B1 yttrium monotelluride was studied in r²SCAN+rVV10, where its magnetic moment equals 0.00 μB/atom.
Re2SiO6 (space group P-31m) was studied in r²SCAN, where its magnetic moment equals 0.00 μB/atom.